First-principles data

Crystal & Space group & Theory & σ$_{abs}$/V for a small spherical nanoparticle in water at λ = 400–700 nm [μm²/μm³] & σ$_{abs}$/V for a small spherical nanoparticle in water at λ = 700–1350 nm [μm²/μm³] \\
\hline
YScIr2 & Fm-3m & r²SCAN & 25 & 4.0 \\